DFT results

rutile SnO2, O vacancy defect, charge +1, spin 1/2, about C2v symmetry, nucleus: Sn with 5 O at 1.98 to 2.04 Å, 3.98 Å from the atom with the most spin / DFT-HSE06 (remark: the isotropic part lacks core polarization) / smallest-magnitude principal value of the ¹¹⁹Sn hyperfine tensor -965 MHz / principal ¹¹⁹Sn hyperfine coupling constant of intermediate magnitude -969 MHz / largest-magnitude principal value of the ¹¹⁹Sn hyperfine tensor -1060 MHz